Computed values

- clean (111) surface of Cu2O, C atom (bonded to H, 2 C and Ru, and to Cu of the surface; one of 2 alike) of intact adsorbed Ru(EtCp)2, surface coverage 0.81 nm⁻²: HSE06 ΔSCF on r²SCAN+rVV10 geometries (remark: not checked against measurements; another termination may be more stable; the surface is metastable, as it has a lower form) core-level C 1s binding-energy shift (relative to C bonded to H, 2 C and Ru in gaseous Ru(EtCp)2, a mean over 2 such atoms) 0.43 eV
- InP (F-43m), ordered alloy with Bi on 1 of 8 P sites, neutral In8P7Bi cell of symmetry F-43m, in tension along [111], other stresses relaxed: DFT-r2SCAN strain energy at 15% tensile strain 158.2 meV atom⁻¹, strain energy at 16.2% tensile strain 179.7 meV atom⁻¹, strain energy at 17.5% tensile strain 200.8 meV atom⁻¹
- monoclinic HfO2 (P21/c), C on O's site next to Mg on Hf's site, charge -1, spin 1/2, on the O site with 3 Hf at a mean 2.08 Å, about C1 symmetry, nucleus: Hf with 6 O at 2.08 to 2.31 Å and 1 C at 2.21 Å, 2.21 Å from the atom with the most spin: r²SCAN on HSE06 geometries (remark: this charge is never the stable one; the isotropic part lacks core polarization) ¹⁷⁷Hf Fermi contact hyperfine interaction 6.90 MHz, ¹⁷⁷Hf anisotropic hyperfine parameter b (A∥ = a + 2b) 1.47 MHz
- short-circuited Pd(001)/PbZr0.5Ti0.5O3(001)/Pd(001) capacitor with a tetragonal P4mm film, 16 cation planes thick, ending in (Zr,Ti)O2 below and PbO above, ordered alloy, fcc Pd strained to fit the film, single domain, polarized away from the top interface: PBEsol with a finer k-mesh on r²SCAN+rVV10 geometries (remark: the same calculation in HSE06 missed its lab check; an interface reacted) electron barrier height for polarization directed away from the interface 1.54 eV, conduction-band offset from the electrode Fermi level (P toward the interface) 0.37 eV, Φp (P pointing away from the interface) 0.86 eV, EF − EV at the interface that the polarisation points towards 2.03 eV
- m-ZrO2, aluminum-for-zirconium substitution neighboring a carbon-for-oxygen substitution, charge 0, spin 1/2, on the O site with 3 Zr at a mean 2.09 Å, about C1 symmetry, nucleus: C with 1 O at 1.45 Å, 1 Al at 1.95 Å and 2 Zr at 2.22 to 2.78 Å, part of the defect and with the most spin: r²SCAN on HSE06 geometries (remark: this charge is never the stable one) atomic spin population (Voronoi partitioning) 0.720 electrons
- HfSiO4 (I4_1/amd), boron-for-silicon substitution neighboring silicon on the hafnium site, Cs-symmetric defect, net charge -1: RPBE at r²SCAN's lattice average B–O bond length (2 bonds of the defect B, 96-site supercell, single k-point) 1.454 angstrom
- anatase TiO2 (I4_1/amd), cobalt-for-titanium substitution, M_tot = 3 μ_B at q = +2, M_tot = 2 μ_B at q = +1, metastable state at q = +1: DFT-HSE06 (remark: the same atoms are lower as another defect; the spin is unsure; such values missed their lab check) emission FWHM at 0 K for electron capture in charge state +2 0.52 eV
- Mn at the Σ9 (221)[1-10] symmetric tilt grain boundary in bcc Mo, 1.12 solute atoms per nm²: RPBE (remark: the same calculation in r2SCAN missed its lab check) minimum segregation energy over all sites, relative to the most stable bulk Mo site (negative if bound) -1.11 eV
- amorphous indium-zinc oxide (2:1 In:Zn), Zn atom (with a share of the trapped electrons; neighbours O at 1.89, 1.90 and 2.01 Å; nearest metal In at 2.73 Å; 2.32 Å from the defect) at interstitial H (charge -1; as a hydroxyl; nearest metals Zn at 2.3 Å, Zn at 2.4 Å, Zn at 2.7 Å, In at 2.7 Å and In at 3.0 Å): LAK on r²SCAN geometries (remark: such values missed their lab check; a learned potential made the glass; it may ionize in a larger cell; metals trap two of the electrons, and in HSE06 such forms are almost never as stable as charge +1) ⁶⁷Zn NMR quadrupolar coupling parameter C_Q -30.0 MHz, electric-field-gradient (EFG) asymmetry η 0.83
- reaction SiH3N(CH3)2* → N(CH3)2* + SiH3* on Si-terminated PtSi(011) (axes b < a < c) precovered with 3.8 PF3 per nm², 1.58 nm² of surface per periodic cell: RPBE//rev-vdW-DF2 (remark: the layer rearranges into a lower form than its reference; the barrier may be far too high, as the path may not begin at the reactant's lowest pose; counts from the reactant's rearranged layer; the top may be too high, as its layer is in a higher form than the reactant's; the reactant is unbound in this method, so this means little) activation energy from the adsorbed reactant 0.94 eV
- rock-salt MgO, nitrogen-for-oxygen substitution neighboring a nitrogen-for-oxygen substitution, charge +2, spin 1, about D2h symmetry, nucleus: O with 6 Mg at 2.09 to 2.17 Å, 2.72 Å from the atom with the most spin, mean of 4 alike: r²SCAN on HSE06 geometries ¹⁷O quadrupolar coupling constant CQ 1.25 MHz, atomic spin population (Voronoi partitioning) 0.017 electrons
- transition state of the gas-phase ligand metathesis of Pt(CH2CHCH2)2 with Si2H6 yielding PtH(CH2CHCH2) and CH2CHCH2SiH2SiH3, elementary reaction 2 of 2 in the spin-singlet route: ωB97X-D3(BJ) imaginary frequency magnitude 177 1/cm, Pt–Si distance for the extra bond between the two reactants 2.39 angstrom, Mayer bond order (MBO) of the additional Pt–Si bond linking the reactants 0.58, sum of Hirshfeld charges on the atoms of the first reactant 0.17 e